First-principles data

Within r2SCAN, a neutral N vacancy (site 1 of 3) in Ga2AlN3 (P-4m2) (48-atom cell) is found to have a mean outward shift of the defect site's first shell of neighbours of -0.065 Å and a largest shift of a host atom of 0.075 Å.

A neutral vacant Pt site in PtAgCu3 (I4mm) (cell size N_atoms = 45) was studied in r2SCAN, where its mean outward shift of the defect site's first shell of neighbours equals -0.059 Å and its largest shift of a host atom equals 0.134 Å.

A neutral vacant Zn site (site 2 of 3) in ordered Mg0.125Zn0.875O (I-42m) (cell size N_atoms = 32) was studied in r2SCAN, where its mean outward shift of the defect site's first shell of neighbours equals 0.229 Å and its largest shift of a host atom equals 0.249 Å.

A neutral vacant Al site (site 2 of 3) in Ba7Al10 (R-3m) (cell size N_atoms = 34) was studied in r2SCAN, where its mean outward shift of the defect site's first shell of neighbours equals -0.096 Å and its largest shift of a host atom equals 0.191 Å.

A neutral vacant Te site (site 2 of 2) in ordered LiInS0.5Te1.5 (C2) (cell size N_atoms = 32) was studied in HSE06, where its mean outward shift of the defect site's first shell of neighbours equals -0.052 Å and its largest shift of a host atom equals 0.774 Å.

Within r2SCAN, a neutral Ir-on-Al antisite (next to 3 Ir) in IrAg2CuAl4 (P3m1) (cell size N_atoms = 32) is found to have a mean outward shift of the defect site's first shell of neighbours of 0.008 Å and a largest shift of a host atom of 0.191 Å.

Within PBEsol, a neutral vacant Si site (site 2 of 3) in Zr2CoPt3Si4 (P-4m2) (cell size N_atoms = 40) is found to have a mean outward shift of the defect site's first shell of neighbours of -0.036 Å and a largest shift of a host atom of 0.064 Å.

Within PBEsol, a neutral Pt vacancy in CoPtNi6 (P4/mmm) (32-atom cell) is found to have a mean outward shift of the defect site's first shell of neighbours of -0.060 Å and a largest shift of a host atom of 0.066 Å.